An O atom (neighbours Ga at 1.87 Å (which has 4 O), In at 2.09 Å (5 O), In at 2.21 Å (5 O), In at 2.54 Å (4 O); 2.4 Å from the defect) at an O vacancy (charge 0; the missing O was bonded to 2 In and 1 Ga; nearest metals Ga at 1.9 Å, In at 1.9 Å, In at 2.4 Å, Zn at 3.3 Å and Zn at 3.4 Å) in amorphous InGaZnO4 of low density (4.75 g/cm³) was studied in HSE06 on r2SCAN geometries (remark: such values missed their lab check; a learned potential made the glass; the structure isn't a minimum in HSE06), where its C_Q (e²qQ/h) of ¹⁷O equals 3.85 MHz and its EFG asymmetry parameter η equals 0.30.